Simulation summary

At the r²SCAN level, kesterite-type Cu₂ZnGeS₄ (temperature: 300) shows a lattice thermal conductivity along c at 300 K by the Boltzmann equation in r2SCAN of 8.39 W/(m K).